EtSH adsorbed on bare TiC(100), coverage 0.82 per nm², intact
functional: r2SCAN+rVV10
remark: at best metastable, as a reacted form is lower in r2SCAN+rVV10
shortest adsorbate–surface S–Ti distance: 2.70 Å